First-principles data

We ran RPBE//rev-vdW-DF2 on TaI5(ads) → TaI4(ads) + I(ads) on Al-terminated Al3Ta(110), C2H5-precovered at 5.0 nm⁻² (lateral cell area: 1.4 nm²) (remark: the layer rearranges into a higher form than its reference, and a lower one may exist; it binds differently on the clean surface) and found that its coverage-induced shift of the transition-state energy from its clean-surface value, both relative to the gas phase is 2.28 eV.